compound	space group	case	theory	remark	result
orthorhombic Ca3YNP2	Immm, No. 71	-0.75% uniaxial strain along [001]	r²SCAN	-	maximum distance from N to its first-shell neighbors 2.533 Å; mean ε_trans 0.127 %
rhombohedral Nb7Ni	R-3m, No. 166	-0.5% uniaxial strain along [11-20]	GGA-PBEsol	-	average DOS within approximately ±0.4 eV of the Fermi level 0.975 states/eV per atom; energy difference ΔE with respect to the unstrained lattice 0.147 meV/atom; stress along the uniaxial loading direction (positive for tension) -0.718 GPa
hexagonal SiW2AlC2	P63/mmc, No. 194	-	HSE	-	calculated band gap 0.00 eV
Mg2Ge2P3As	Pm	-3% uniaxial strain along [001], other dimensions held	GGA-PBEsol	-	energy difference ΔE with respect to the unstrained lattice 6.096 meV/atom; stress along the uniaxial loading direction (positive for tension) -2.858 GPa
cubic Mg6SnO8	Fm-3m, No. 225	+1.5% biaxial strain in the (001) plane	MS0	-	calculated band gap 4.31 eV
Ba5Bi4	Cmce	-	CHGNet 0.3.0 (machine-learned potential)	-	cell volume per atom 45.2 Å³/atom
rhombohedral GaAl3BSb5	R3m, No. 160	-	r²SCAN	-	cell volume per atom 27.2 Å³/atom
trigonal CsMnFeCl6	P-31m, No. 162	-	WC	-	net spin moment 1.01 μB/atom
rhombohedral Nb4W2RhCu	R-3m, No. 166	-	GGA-PBEsol	-	K0 227 GPa
tetragonal NaLiRaSnS4	I-4, No. 82	-	PET-MAD-S 1.6 (machine-learned potential)	-	cell volume per atom 26.4 Å³/atom
trigonal CsMnNiCl6	P312, No. 149	-	MACE-MPA-0 (machine-learned potential)	-	lowest q = 0 optical phonon frequency ν_opt (minus sign if imaginary) 40.89 1/cm
orthorhombic Fe13Ni	Amm2, No. 38	-0.75% biaxial strain in the (100) plane	GGA-PBEsol	doubtful	average DOS within approximately ±0.4 eV of the Fermi level 1.194 states/eV per atom; near-EF spin polarization 5.35 %; largest local spin magnetic moment μ_spin 1.530 μ_B; energy difference ΔE with respect to the unstrained lattice 2.275 meV/atom; average in-plane stress (tensile positive) -5.033 GPa